Calculated properties

r2SCAN+rVV10 run on 2×1-reconstructed Si(100) with each dimer atom terminated by one H, reaction Si-H* + MnCp2 → Si-Mn(C5H5)* + CpH (ligand exchange on a hydrogen-ended surface), surface cell area 1.18 nm² finished: change in zero-point energy on adsorption, before reaction = 0.07 eV, difference in zero-point energy between the separated products and the separated reactants (products minus reactants) = 0.07 eV